HfAgAu$_{2}$ (#59)
functional: r2SCAN
unscreened plasma energy of free electrons: 4.91 eV
least unscreened plasma energy over polarisations: 4.35 eV
lowest plasmon: 11.44 eV
plasmonic quality −ε1/ε2 at 633 nm: 0.17
sunlight absorbed by an opaque piece: 40 %
daylight through a 10 nm film: 30 %

Y$_{4}$Ni$_{3}$C$_{5}$ (#12)
functional: r2SCAN
unscreened plasma energy of free electrons: 2.30 eV
least unscreened plasma energy over polarisations: 1.59 eV
lowest plasmon: 14.14 eV
sunlight absorbed by an opaque piece: 51 %
daylight through a 10 nm film: 42 %
width of hyperbolic range: 0.00 eV

La$_{3}$Mg$_{4}$Ir$_{4}$ (#71)
functional: r2SCAN
unscreened plasma energy of free electrons: 3.42 eV
least unscreened plasma energy over polarisations: 2.93 eV
lowest plasmon: 9.15 eV
plasmonic quality −ε1/ε2 at 633 nm: 0.05
sunlight absorbed by an opaque piece: 41 %
daylight through a 10 nm film: 20 %

ErZn3 (Pnma)
functional: r2SCAN
unscreened plasma energy of free electrons: 3.89 eV
least unscreened plasma energy over polarisations: 3.24 eV
lowest plasmon: 13.71 eV
plasmonic quality −ε1/ε2 at 633 nm: 0.14
sunlight absorbed by an opaque piece: 39 %
daylight through a 10 nm film: 22 %

Sr2Au4GaSi3 (P-4m2)
functional: r2SCAN
unscreened plasma energy of free electrons: 5.54 eV
least unscreened plasma energy over polarisations: 5.12 eV
lowest plasmon: 13.25 eV
plasmonic quality −ε1/ε2 at 633 nm: 0.26
sunlight absorbed by an opaque piece: 37 %
daylight through a 10 nm film: 30 %

Ca$_{3}$Ag$_{8}$Ga$_{3}$ (#71)
functional: r2SCAN
unscreened plasma energy of free electrons: 4.72 eV
least unscreened plasma energy over polarisations: 4.06 eV
lowest plasmon: 9.26 eV
plasmonic quality −ε1/ε2 at 633 nm: 1.4
sunlight absorbed by an opaque piece: 23 %
daylight through a 10 nm film: 33 %

Ti6NbZn (P4/mmm)
functional: r2SCAN
unscreened plasma energy of free electrons: 3.75 eV
least unscreened plasma energy over polarisations: 3.63 eV
lowest plasmon: 17.10 eV
plasmonic quality −ε1/ε2 at 633 nm: 0.27
sunlight absorbed by an opaque piece: 39 %
daylight through a 10 nm film: 27 %

Ni5Al2 (Cccm)
functional: r2SCAN
unscreened plasma energy of free electrons: 2.90 eV
least unscreened plasma energy over polarisations: 2.56 eV
lowest plasmon: 16.86 eV
plasmonic quality −ε1/ε2 at 633 nm: 0.49
sunlight absorbed by an opaque piece: 36 %
daylight through a 10 nm film: 25 %

Y4Mg3Fe (P4/mmm)
functional: r2SCAN
unscreened plasma energy of free electrons: 2.98 eV
least unscreened plasma energy over polarisations: 2.74 eV
lowest plasmon: 11.89 eV
plasmonic quality −ε1/ε2 at 633 nm: 0.11
sunlight absorbed by an opaque piece: 44 %
daylight through a 10 nm film: 31 %

CaLaCu2 (P21/m)
functional: r2SCAN
unscreened plasma energy of free electrons: 3.04 eV
least unscreened plasma energy over polarisations: 2.11 eV
lowest plasmon: 11.12 eV
plasmonic quality −ε1/ε2 at 633 nm: 0.64
sunlight absorbed by an opaque piece: 38 %
daylight through a 10 nm film: 38 %

Mg$_{12}$IrIn$_{6}$ (#148)
functional: r2SCAN
unscreened plasma energy of free electrons: 3.97 eV
least unscreened plasma energy over polarisations: 3.85 eV
lowest plasmon: 11.90 eV
plasmonic quality −ε1/ε2 at 633 nm: 1.0
sunlight absorbed by an opaque piece: 21 %
daylight through a 10 nm film: 17 %

CaNiCu (#8)
functional: r2SCAN
unscreened plasma energy of free electrons: 4.29 eV
least unscreened plasma energy over polarisations: 3.76 eV
lowest plasmon: 7.32 eV
plasmonic quality −ε1/ε2 at 633 nm: 0.36
sunlight absorbed by an opaque piece: 40 %
daylight through a 10 nm film: 33 %

LaAgGa (C2/m)
functional: r2SCAN
unscreened plasma energy of free electrons: 3.39 eV
least unscreened plasma energy over polarisations: 2.71 eV
lowest plasmon: 11.87 eV
plasmonic quality −ε1/ε2 at 633 nm: 0.09
sunlight absorbed by an opaque piece: 45 %
daylight through a 10 nm film: 27 %

HfRuGe (#189)
functional: r2SCAN
unscreened plasma energy of free electrons: 3.95 eV
least unscreened plasma energy over polarisations: 1.88 eV
lowest plasmon: 21.15 eV
sunlight absorbed by an opaque piece: 46 %
daylight through a 10 nm film: 20 %
width of hyperbolic range: 0.59 eV

Ca$_{3}$MgAl (#63)
functional: r2SCAN
unscreened plasma energy of free electrons: 3.42 eV
least unscreened plasma energy over polarisations: 3.29 eV
lowest plasmon: 10.35 eV
plasmonic quality −ε1/ε2 at 633 nm: 0.85
sunlight absorbed by an opaque piece: 35 %
daylight through a 10 nm film: 47 %

YCu3V4O12 (C2/m)
functional: r2SCAN+U
unscreened plasma energy of free electrons: 1.43 eV
least unscreened plasma energy over polarisations: 0.62 eV
lowest plasmon: 11.61 eV
sunlight absorbed by an opaque piece: 74 %
daylight through a 10 nm film: 66 %
width of hyperbolic range: 0.11 eV

EuZnSi (P63/mmc)
functional: r2SCAN
unscreened plasma energy of free electrons: 2.35 eV
least unscreened plasma energy over polarisations: 1.85 eV
lowest plasmon: 13.06 eV
sunlight absorbed by an opaque piece: 56 %
daylight through a 10 nm film: 33 %
width of hyperbolic range: 0.00 eV

ScNi$_{2}$Pd (#123)
functional: r2SCAN
unscreened plasma energy of free electrons: 4.22 eV
lowest plasmon: 11.07 eV
sunlight absorbed by an opaque piece: 43 %
daylight through a 10 nm film: 13 %
width of hyperbolic range: 0.00 eV
mean interband ε2 from 800 to 2500 nm: 21

Ba$_{4}$Ni$_{3}$C$_{5}$ (#12)
functional: r2SCAN
unscreened plasma energy of free electrons: 1.36 eV
least unscreened plasma energy over polarisations: 0.70 eV
sunlight absorbed by an opaque piece: 64 %
daylight through a 10 nm film: 45 %
width of hyperbolic range: 0.00 eV
mean interband ε2 from 800 to 2500 nm: 13

BaAu5In2 (Immm)
functional: r2SCAN
unscreened plasma energy of free electrons: 4.95 eV
least unscreened plasma energy over polarisations: 4.62 eV
lowest plasmon: 10.46 eV
plasmonic quality −ε1/ε2 at 633 nm: 0.45
sunlight absorbed by an opaque piece: 32 %
daylight through a 10 nm film: 24 %

Y$_{2}$Ni$_{4}$Sn$_{3}$ (#64)
functional: r2SCAN
unscreened plasma energy of free electrons: 3.07 eV
least unscreened plasma energy over polarisations: 2.94 eV
lowest plasmon: 14.19 eV
plasmonic quality −ε1/ε2 at 633 nm: 0.04
sunlight absorbed by an opaque piece: 44 %
daylight through a 10 nm film: 32 %

SrPt$_{3}$Si (#12)
functional: r2SCAN
unscreened plasma energy of free electrons: 3.53 eV
least unscreened plasma energy over polarisations: 3.37 eV
lowest plasmon: 13.34 eV
plasmonic quality −ε1/ε2 at 633 nm: 0.20
sunlight absorbed by an opaque piece: 42 %
daylight through a 10 nm film: 27 %

Mg$_{3}$PtN (#221)
functional: r2SCAN
unscreened plasma energy of free electrons: 5.31 eV
lowest plasmon: 6.96 eV
sunlight absorbed by an opaque piece: 46 %
daylight through a 10 nm film: 22 %
mean interband ε2 from 800 to 2500 nm: 6.7

Sc$_{3}$TaCo$_{4}$ (#47)
functional: r2SCAN
unscreened plasma energy of free electrons: 3.65 eV
least unscreened plasma energy over polarisations: 2.83 eV
lowest plasmon: 14.80 eV
sunlight absorbed by an opaque piece: 50 %
daylight through a 10 nm film: 21 %
width of hyperbolic range: 0.00 eV

Th$_{2}$Tl (#140)
functional: r2SCAN
unscreened plasma energy of free electrons: 3.50 eV
least unscreened plasma energy over polarisations: 3.15 eV
lowest plasmon: 13.11 eV
plasmonic quality −ε1/ε2 at 633 nm: 0.40
sunlight absorbed by an opaque piece: 32 %
daylight through a 10 nm film: 18 %

Ca$_{3}$Cu$_{2}$Ga$_{7}$ (#166)
functional: r2SCAN
unscreened plasma energy of free electrons: 5.52 eV
least unscreened plasma energy over polarisations: 4.33 eV
lowest plasmon: 13.26 eV
plasmonic quality −ε1/ε2 at 633 nm: 0.57
sunlight absorbed by an opaque piece: 31 %
daylight through a 10 nm film: 24 %

Zr2Ni2In (P42/mnm)
functional: r2SCAN
unscreened plasma energy of free electrons: 3.16 eV
least unscreened plasma energy over polarisations: 2.34 eV
lowest plasmon: 15.33 eV
sunlight absorbed by an opaque piece: 43 %
daylight through a 10 nm film: 20 %
width of hyperbolic range: 0.00 eV

AuP$_{2}$ (#15)
functional: r2SCAN
unscreened plasma energy of free electrons: 4.30 eV
least unscreened plasma energy over polarisations: 3.25 eV
lowest plasmon: 17.25 eV
sunlight absorbed by an opaque piece: 53 %
daylight through a 10 nm film: 36 %
width of hyperbolic range: 0.10 eV

BaPd2Si2 (C2/m)
functional: r2SCAN
unscreened plasma energy of free electrons: 3.67 eV
least unscreened plasma energy over polarisations: 3.47 eV
lowest plasmon: 11.72 eV
plasmonic quality −ε1/ε2 at 633 nm: 0.05
sunlight absorbed by an opaque piece: 53 %
daylight through a 10 nm film: 35 %

Rh3CuB2 (C2/m)
functional: r2SCAN
unscreened plasma energy of free electrons: 4.46 eV
least unscreened plasma energy over polarisations: 3.13 eV
lowest plasmon: 15.95 eV
plasmonic quality −ε1/ε2 at 633 nm: 0.13
sunlight absorbed by an opaque piece: 40 %
daylight through a 10 nm film: 24 %

Mo$_{3}$PdPtN (#198)
functional: r2SCAN
unscreened plasma energy of free electrons: 1.36 eV
lowest plasmon: 20.38 eV
sunlight absorbed by an opaque piece: 34 %
daylight through a 10 nm film: 10 %
mean interband ε2 from 800 to 2500 nm: 69

BaYPt$_{2}$Zn$_{2}$ (#164)
functional: r2SCAN
unscreened plasma energy of free electrons: 4.50 eV
least unscreened plasma energy over polarisations: 2.45 eV
lowest plasmon: 11.52 eV
plasmonic quality −ε1/ε2 at 633 nm: 0.46
sunlight absorbed by an opaque piece: 41 %
daylight through a 10 nm film: 37 %